First-principles data

Co3GeSi [Cmcm], spins ferromagnetic / r2SCAN / calculated band gap 0.0 eV
orthorhombic La2OsRhSi4 [Amm2] / PET-OMAD-S (machine-learned potential) / energy of formation -0.8 eV/atom
V4Co5Bi5 [I-4], on the lattice of V4Co5Sb5 / r2SCAN / hole mass (harmonic mean over directions) 1.593 m_e
monoclinic InBiSe2 [Cm] / LDA / calculated band gap 0.0 eV
hexagonal TaSiSe2 [P63/mmc] / BEEF-vdW / volume 22 Å³/atom
C9H7As3 [P-1] / HSE06+D3(BJ) / calculated smallest direct gap 1.221 eV
monoclinic MoAu4 [C2/m] / r2SCAN / net moment 0.0 μB/atom
orthorhombic Hf2MgSi2 [Immm] / PET-OMat-S (machine-learned potential) / bulk modulus 124 GPa
monoclinic Ni3Ag2CuSn2 [Pm] / r2SCAN / mean distance from the Ag site to its 12 nearest neighbours 2.774 Å
GaVSe4 [Pnc2] / PET-OMAD-S (machine-learned potential) (remark: without LO-TO splitting) / top optical phonon 275 cm-1
rhombohedral Pt2Sn5 [R-3m] / PBEsol / calculated band gap 0.0 eV
hexagonal HfSTe [P-6m2] / rev-vdW-DF2 / volume 25 Å³/atom
rhombohedral Sc6C3N2 [R-3m] / MACE-MPA-0 (machine-learned potential) / volume 15 Å³/atom
tetragonal Ba2TaNbO6 [P4/mmm] / N12 / energy of formation -2.8 eV/atom
LuRbO2 [R-3m], on the lattice of LuAuO2 / HSE06 / mean distance to the nearest neighbour 2.181 Å / mean distance from the Rb site to its 2 nearest neighbours 2.215 Å
zinc-blende MgSe [F-43m] / MACE-MPA-0+D3(BJ) (machine-learned potential) (remark: without LO-TO splitting) / top optical phonon 265 cm-1
orthorhombic TiOF2 [Cmmm], using the NbOF2 cell parameters / r2SCAN / shear modulus (Hill average) 62.18 GPa / Young's modulus (Hill average) 146.6 GPa / longitudinal speed of sound in a polycrystal 7.755 km/s / transverse speed of sound in a polycrystal 4.852 km/s / elastic Debye temperature 631.3 K
rhombohedral TlBiF6 [R-3] / PBEsol / hole mass (harmonic mean over directions) 2.952 m_e
rhombohedral CaReF6 [R-3], uniaxial ε_[0001] = -2.4%, ε_⊥ = 0 / B1WC / onset of strong absorption (10 per μm) 7.644 eV / reflectance at 589 nm 3.407 % / refractive index at 589 nm 1.453 / extinction coefficient at 589 nm 0.000 / refractive index at 193 nm 1.597 / extinction coefficient at 193 nm 0.002
rock-salt CaO [Fm-3m], -2.4% biaxial strain in the (110) plane / PBEsol / hole mass (harmonic mean over directions) 0.823 m_e / energy relative to the unstrained cell 13.24 meV/atom / mean in-plane stress, positive in tension -6.418 GPa
rhombohedral Co2Pt2Ni3 [R-3m] / PBEsol / lattice constant a 2.602 Å / lattice constant c 43.26 Å / density 13.44 g/cm³ / mean distance to the nearest neighbour 2.486 Å / shortest distance from Pt to its first shell of neighbours 2.602 Å / longest distance from Pt to its first shell of neighbours 2.639 Å
tetragonal Mn2P [I4/mcm] / SCAN+rVV10 / density of states within about 0.4 eV of the Fermi level 1.024 states/eV per atom
monoclinic C26H12Br4FeO2S12 [C2/c], ε_biax = +2% in the (001) plane, all other strains zero / HSE06+D3(BJ) / largest spin moment on one atom 3.995 μB
trigonal Co3Pd2 [P-3m1] / PET-OMat-S (machine-learned potential) / lowest optical phonon at the zone centre (negative if imaginary) 31.52 cm⁻¹
orthorhombic MgCd7SeTe7 [Pmm2] / HSE06 / calculated band gap 1.6 eV
monoclinic Ti4In2Sn5Ge [Cm] / PBEsol / energy of formation -0.3 eV/atom
trigonal ZrGe2O6 [P-31m] / MACE-MPA-0 (machine-learned potential) / volume 11 Å³/atom
rhombohedral Sc4IrCoPt2 [R-3m] / MACE-MPA-0 (machine-learned potential) / shear modulus (Hill average) 45.54 GPa / Young's modulus (Hill average) 123.2 GPa / elastic constant C11 210.2 GPa / elastic constant C12 112.1 GPa / elastic constant C13 98.70 GPa / elastic constant C33 219.8 GPa
Ti2InTe4 [P2/m] / PBEsol / volume 29 Å³/atom
orthorhombic YLu2Sc3Pd6 [Immm], uniaxial ε_[001] = +1%, ε_⊥ = 0 / HSE06 / calculated band gap 0.0 eV
trigonal K2PuCl6 [P-3m1] / HLE17 / net moment 0.4 μB/atom
orthorhombic AgCu2O4 [Imma], -1.5% isotropic strain within the (010) plane / MS0 / density of states within about 0.4 eV of the Fermi level 0.413 states/eV per atom